Computed values

When Ga2MoWO8F2 in P-4m2 is calculated with PBEsol, the average high-frequency dielectric constant is 3.447, the direction-averaged n(0) is 1.857 and the optical anisotropy Δn (ne − no) is -0.148.

When OsSrBaH6 in No. 216 is calculated with r2SCAN, the average high-frequency dielectric constant is 4.084, the direction-averaged n(0) is 2.021 and the optical anisotropy Δn (ne − no) is 0.000.

When ZnMgGe2O6 in No. 15 is calculated with r2SCAN, the average high-frequency dielectric constant is 3.434 and the direction-averaged n(0) is 1.853.

We ran PBEsol on GaIn2Lu2N5 in No. 166 (remark: doubtful) and found that its average high-frequency dielectric constant is 9.491 and its direction-averaged n(0) is 3.081.